Simulation summary

1. PbF4 [I4/mmm]: optB86b-vdW total magnetic moment per atom 0.00 Bohr magnetons per atom
2. ordered Mg₀.₈Hg₀.₂S(11-20) [R3m]: r²SCAN γ_surf 0.57 J/m2
3. ZnY₃LiAs₄ [R3m]: HSE06 calculated VBM–CBM gap 0.00 eV
4. Ga₄Na₁₆GeTe₁₂ [I23]: r²SCAN total magnetic moment per atom 0.00 Bohr magnetons per atom
5. Ca2HgSb2 [Cmc21]: r2SCAN+rVV10 shear modulus 24 GPa, Young's modulus 61 GPa
6. Ta₃Zr₈SbO₂₆ [C2]: r²SCAN bulk modulus K 205 GPa
7. PtNa₂H₄ [I4/mmm]: PBE0 calculated direct gap Eg^dir 3.96 eV, mass density 4.42 g cm⁻³
8. Ti₈Be₆Pb₂Sr₇O₃₁ [C2]: r²SCAN total magnetic moment per atom 0.00 Bohr magnetons per atom